Computed values

We ran r2SCAN meta-GGA on the (10-10) surface of Co3ScSi2 (P6/mmm, no. 191) (outermost layer Si, subsurface 2 Co) and found that its work function is 4.73 eV. When an O interstitial in pyrochlore scandium disilicate (Fd-3m, no. 227) is calculated with r²SCAN with HSE06 band edges (remark: further charges may be stable), the zero phonon line (hole capture at charge -1) is 3.00 eV and the relaxation energy (hole capture at charge -1) is 2.35 eV. When InSbTe3 (R3m, no. 160) is calculated with r²SCAN+rVV10, the formation energy is -0.26 eV per atom. We ran r2SCAN meta-GGA on the (11-21) surface of Au5Rb (P6/mmm, no. 191) (outermost layer a half-occupied layer of Au, subsurface RbAu4) and found that its outer atoms move out from slab middle (Au) is -0.49 Å. When Ni3O8 (R-3, no. 148) is calculated with r2SCAN meta-GGA, the volume is 9.1 Å³ per atom. When Cl on O's site next to Ge on Zr's site in monoclinic ZrO2 (P21/c) is calculated with PBE0, the binding energy (positive if they attract) (Cl_O(+1) + Ge_Zr(0) → Cl_O–Ge_Zr(+1)) is 1.29 eV and the binding energy (positive if they attract) (Cl_O(+1) + Ge_Zr(-2) → Cl_O–Ge_Zr(-1)) is 1.06 eV. When an O interstitial in InY3O6 (R-3, no. 148) (in the growth environment that most promotes this defect) is calculated with r²SCAN with HSE06 band edges, the formation energy with Fermi level in mid gap is 1.55 eV. We ran r2SCAN meta-GGA on the (110) surface of cubic perovskite HgCsF3 (Pm-3m, no. 221) (outermost layer a half-occupied layer of F, subsurface CsHgF) and found that its filled surface states above valence top is 0.14 eV and its tensile surface stress averaged over directions is -0.2 N/m. We ran r2SCAN meta-GGA on the (110) surface of BeSiAsP (I2_12_12_1, no. 24) (outermost layer BeSiAs2, subsurface BeSiP2, from the bulk band edges) and found that its electron affinity is 4.37 eV. When the (001) surface of UFeSr2O6 (P2_1/c, no. 14) (outermost layer a half-occupied layer of Sr2O2, subsurface 2 O) is calculated with r²SCAN+U, the moment within spheres of topmost atoms (Fe) is 3.34 μB. We ran r²SCAN+rVV10 with HSE06 band edges on Sr at the Ag position in chalcopyrite silver indium selenide (in the growth environment that most promotes this defect) (remark: further charges may be stable) and found that its formation energy with Fermi level at valence band top (charge +1) is 0.57 eV and its formation energy with Fermi level at valence band top (charge 0) is 1.49 eV. We ran HSE06 hybrid DFT on a pair made of N at the S position and W at the Mo position in molybdenite (molybdenum disulfide) (P6_3/mmc, no. 194) and found that its transition level above valence band (0/-1) is 0.28 eV and its transition level below conduction band (0/-1) is 1.15 eV. We ran r²SCAN+rVV10 on the (011) surface of C2H8Br3CuNO (P-1, no. 2) (outermost layer 2 H, subsurface 2 H and C, from the bulk band edges) and found that its electron affinity is 4.80 eV. When PaCoTe2 (R3m, no. 160) is calculated with r²SCAN+rVV10, the layer step in vacuum level is 0.41 eV, the layer net moment is 0.00 μB per formula unit, the layer thickness between outermost nuclei is 3.74 Å, the layer strain when freed is 0.2 %, the layer spacing in the crystal is 6.97 Å and the shortest contact between layers is 4.09 Å. We ran HSE06 hybrid DFT on the (010) surface of Sr4Te3Se (P2/c, no. 13) (outermost layer Sr2TeSe, subsurface Sr2Te2, from the bulk band edges) and found that its ionization energy is 4.75 eV. We ran r2SCAN meta-GGA on the (001) surface of Ta2Sr3O8 (C2/c, no. 15) (outermost layer a half-occupied layer of Sr, subsurface O) and found that its calculated gap at face is 4.00 eV.